First-principles data

## UAgYS4 in Imma
r2SCAN+rVV10 results
ħω_p: 0.33 eV
rms electron group velocity at E_F: 1.19 ×10⁵ m/s
product of resistivity and mean free path: 611 ×10⁻¹⁶ Ω m²
smallest principal plasma frequency: 0.32 eV
maximum plasma frequency: 0.34 eV
resistivity–mean free path product along the best axis: 546 ×10⁻¹⁶ Ω m²